We ran HSE06 on Ga substituting for B (site 3 of 3) in AlB6N7 (space group C2) (1 in 24) and found that its theoretical largest gap near E_F is 5.156 eV and its theoretical E_LUMO − E_HOMO is 5.156 eV.